First-principles data

PBE+D4 run on antifluorite Rb2S (Fm-3m), (111) surface, 9.0 Å film finished: ionization potential (IP) = 2.9 eV
GGA-PBEsol run on Hf2Mn (Fd-3m), neutral Hf vacancy (14-fold site), 24-atom cell, Hf-rich finished: defect formation enthalpy ΔH_f = 3.7 eV
rev-vdW-DF2 run on WMo2ReS8 (Pmm2), neutral missing S atom (v_S) (next to 1 Mo and 2 W), 24-atom host supercell finished: N(E) within ~0.4 eV of E_F = 0.357 states/eV per atom
EAM (force field) run on FeCo4 (I4/mmm) finished: Hill-averaged shear modulus G_H = 52.69 GPa, Young's modulus E in the Hill approximation = 142.7 GPa, elastic stiffness coefficient c11 = 266.7 GPa, elastic stiffness coefficient c12 = 73.85 GPa, elastic stiffness coefficient c13 = 150.8 GPa, elastic stiffness coefficient c33 = 185.1 GPa
GFN1-xTB (tight binding) run on Si3Ge (P-4m2) finished: volume = 23 Å³/atom
GGA-PBE run on Al4As3P (P-43m) finished: volume = 23 Å³/atom
HSE06 hybrid DFT run on Hg2ZnTe3 (Imm2), (010) surface, 6.7 Å film finished: ionization potential (IP) = 5.4 eV
r2SCAN meta-GGA run on Cs3P2Cl9 (P-3m1) finished: reciprocal of the direction-averaged inverse hole effective mass = 0.958 m0